First-principles data

Q: What does r2SCAN+rVV10 with HSE06 band edges give for substitutional oxygen on the selenium site (OSe) in BiSe2 (space group C2/m) (4i site, fractional coordinates 0.31, 0, 0.38, growth regime where this defect forms most readily)?
A: The defect formation energy E^f for a mid-gap Fermi level is 0.68 eV.